RbSeO2F [P21/m] (-0.8% biaxial strain in the (001) plane) was studied in HSE03, where its computed band-gap energy equals 4.9 eV.
Within PBEsol, Pd8MoV [P4/m, tetragonal] (remark: without LO-TO splitting) is found to have a maximum zone-center phonon frequency (no LO-TO splitting) of 221 1/cm.